{"formula": "MoNi₃", "sg": "Pmmm, no. 47", "xc": "PET-OMat-S (machine-learned potential)", "bulk modulus B0 [GPa]": 214}
{"formula": "PbTiAs₂O₈", "sg": "C2/m, no. 12", "case": "under biaxial strain of +3% in the (010) plane", "xc": "hybrid DFT (HSE06)", "first-shell O bond distance (max.) [Å]": 1.885, "out-of-plane strain ε⊥ for the (010) orientation [%]": -1.459}
{"formula": "Fe7Al", "sg": "Fm-3m", "xc": "v2-sregTM", "density of electronic states g(E) within roughly 0.2 eV on either side of the Fermi level [states/eV per atom]": 0.893, "spin polarization near the Fermi level [%]": -45.43, "max. atomic spin moment ms [μ_B]": 2.412}
{"formula": "PdAgZnTl", "sg": "F-43m, no. 216", "xc": "hybrid DFT (HSE06)", "formation energy from the elements [eV/atom]": -0.16}
{"formula": "NaCaTlGe", "sg": "F-43m, no. 216", "xc": "rev-vdW-DF2", "mean atomic volume [A^3/atom]": 25.0}
{"formula": "MgMn₂Cl₆", "sg": "C2/m, no. 12", "xc": "rVV10", "remark": "not the ground state", "mean atomic volume [A^3/atom]": 22.7}
{"formula": "CsCuZnSe2", "sg": "Cmme", "xc": "MACE-MPA-0 (machine-learned potential)", "formation energy from the elements [eV/atom]": -0.73}
{"formula": "Al₄N₂AsSb", "sg": "Pmm2, no. 25", "xc": "DFT (r2SCAN)", "remark": "doubtful: the k-mesh, or the interpolation on it, may be too coarse", "mean atomic volume [A^3/atom]": 16.5}